DFT results

r2SCAN+rVV10//rev-vdW-DF2 predicts that CH<sub>2</sub>C(C)OH adsorbed on the Cu(111) surface (remark: the same calculation in rev-vdW-DF2 missed its lab check) has an E<sub>form</sub> (ref. CH<sub>4</sub>(g), H<sub>2</sub>O(g), H<sub>2</sub>(g)) of 5.47 eV.
rev-vdW-DF2 predicts that cyclo[CH(SiCl<sub>2</sub>)CHCHCHCH] on Si-terminated tetragonal MoSi<sub>2</sub>(112) (remark: this method missed its lab check; the surface itself rearranges) has a ΔE<sub>form</sub> (ref. HCl(g), SiH<sub>4</sub>(g), CH<sub>4</sub>(g), H<sub>2</sub>(g)) of 1.99 eV.
r2SCAN+rVV10//rev-vdW-DF2 gives Ni(CH3N(CH3)CH2C(CH3)O) adsorbed on Ni-terminated δ-Ni2Si(100) (axes b < a < c) (remark: the same calculation in rev-vdW-DF2 missed its lab check) a formation energy referenced to solid Ni and gas-phase CH<sub>4</sub>, H<sub>2</sub>O, NH<sub>3</sub> and H<sub>2</sub> of 3.83 eV.
HSE06 predicts that F-doped amorphous Ga-Zn-O (one F_O, Ga:Zn = 1:5) (O site with Zn nearest neighbors at 1.96, 2.00, 2.02 and 2.03 Å before doping, E<sub>C</sub> − E<sub>F</sub> = 0, energies referred to ½F<sub>2</sub> and ½O<sub>2</sub>) (remark: a learned potential made the glass; not checked against measurements; one site in one model) has an energy of formation for charge state +1 of -0.45 eV.
HSE06 (relaxed in HSE06) gives self-trapped holes (a peroxide at charge +2) in amorphous In-Zn oxide (In:Zn = 5:1) (on atoms within a few Å of an O site at the top of the valence band, originally bonded to Zn at 1.94 Å, In at 2.08 Å, In at 2.11 Å, Zn at 2.18 Å, Fermi level at the conduction band minimum, against the perfect film) (remark: a learned potential made the glass; not checked against measurements, and a related check on crystals missed; one site in one model) an energy of formation for charge state +2 of 1.96 eV.
DD-PBE0 gives F interstitial in 1:3:6 (In:Ga:Zn) amorphous In-Ga-Zn oxide (fluoride site at q = -1, bond lengths F–Ga 1.99 Å and F–Zn 2.00 Å, E<sub>F</sub> at the CBM, referenced to ½F<sub>2</sub>) (remark: a learned potential made the glass; not checked against measurements; one site in one model) an energy of formation for charge state -1 of -3.78 eV.
optB88-vdW//rev-vdW-DF2 gives Ni(Me-amd) adsorbed on Si-terminated NiSi2(111) (Me-amd: N,N'-dimethylacetamidinate) (remark: the same calculation in rev-vdW-DF2 missed its lab check) an energy of formation from Ni(s), CH<sub>4</sub>(g), NH<sub>3</sub>(g) and H<sub>2</sub>(g) of 2.25 eV.
optB88-vdW//rev-vdW-DF2 gives CCHC adsorbed on Rh(211) (remark: the same calculation in rev-vdW-DF2 missed its lab check) an E<sub>f</sub> (vs. CH<sub>4</sub>(g), H<sub>2</sub>(g)) of 3.48 eV.
HISS gives F on O's site in amorphous In-Ga-Zn oxide (In:Ga:Zn = 3:1:1) (at an O site originally bonded to Zn at 1.91 Å, In at 2.02 Å, In at 2.03 Å, Fermi level at the conduction band minimum, against ½F2 and ½O2) (remark: a learned potential made the glass; not checked against measurements; one site in one model) an energy of formation for charge state +1 of -0.78 eV.
r²SCAN predicts that F interstitial in low-density amorphous InGaZnO<sub>4</sub> (5.24 g/cm³) (site where it relaxes to a fluoride ion in the -1 charge state, d(F–In) = 2.20, 2.30, 2.60 Å, E<sub>F</sub> = E<sub>C</sub>, μ_F = ½E(F<sub>2</sub>)) (remark: a learned potential made the glass; not checked against measurements; one site in one model) has an energy of formation for charge state -1 of -3.32 eV.
rev-vdW-DF2 predicts that atomic Ir adsorbed on Si-terminated IrSi(011) (axes b < a < c) (remark: this method missed its lab check) has a formation energy referenced to solid Ir of 1.20 eV.
HSE06 gives interstitial O near the a-Al<sub>2</sub>O<sub>3</sub>/a-InGaZnO<sub>4</sub> interface (0.8 Å into the amorphous InGaZnO4 from interface 1, bonded to 1 O at charge +2, bonded to 1 Al + 1 Ga + 1 Zn at charge -2, Fermi level at the VBM of amorphous InGaZnO4, against O2 molecules) (remark: one site in one model; not checked against measurements) a formation energy for a defect charge of +2 of -1.79 eV, a formation energy for a defect charge of +1 of -0.66 eV and a formation energy for a defect charge of 0 of 0.94 eV.
RPBE//rev-vdW-DF2 predicts that atomic hydrogen adsorbed on molybdenum (110) with CO preadsorbed at 12.5 per nm² (1.12 nm² of surface per periodic cell) (remark: the same calculation in rev-vdW-DF2 missed its lab check on clean surfaces) has an E<sub>form</sub> (ref. H<sub>2</sub>(g)) of 0.02 eV and a change in adsorption energy relative to the clean surface (positive = weaker binding) of 0.60 eV.
r²SCAN predicts that N_O in amorphous In-Ga-Zn-O (In:Ga:Zn = 1:3:2) (former O site (originally 3 × Ga at 1.86/1.87/2.19 Å, 1 × In at 2.30 Å), E<sub>F</sub> at CB edge, vs. 1/2 N<sub>2</sub> and 1/2 O<sub>2</sub>) (remark: a learned potential made the glass; not checked against measurements, and a related check on crystals missed; one site in one model) has an energy of formation for charge state -1 of 3.88 eV.
rev-vdW-DF2 predicts that the OSiO adsorbate on the Al/Rh-terminated RhAl(110) facet (remark: this method missed its lab check) has an E<sub>form</sub> (ref. H<sub>2</sub>O(g), SiH<sub>4</sub>(g), H<sub>2</sub>(g)) of -2.47 eV.
r²SCAN gives an interstitial N<sub>2</sub> in amorphous InGaZnO_x (In:Ga:Zn = 2:2:1) (next to a void, where at charge 0 it settles as molecular N<sub>2</sub>, both N atoms lacking metal bonds, Fermi level at the bottom of the conduction band, N<sub>2</sub> gas as the reference state) (remark: a learned potential made the glass; not checked against measurements; without dispersion; one site in one model) an energy of formation for charge state 0 of 1.07 eV.